Computed values

According to r2SCAN, a pair of substitutional chlorine (replacing copper) and interstitial oxygen atoms in cubic copper (Cu) in Fm-3m, no. 225 (108-atom host supercell) has a Cl–O distance in the lowest-energy configuration found of 2.57 Å.
At the ωB97X-D3(BJ) level, gaseous ClO2 (name: chlorine dioxide) shows a distance between the central Cl atom and a coordinating O atom of 1.462 Å and a θ(O–Cl–O) of 116 deg.
According to ωB97X-D3(BJ), gaseous ClO3⁻ (singlet, anion of: chlorine trioxide) has a distance between the central Cl atom and a coordinating O atom of 1.481 Å and a θ(O–Cl–O) of 108 deg.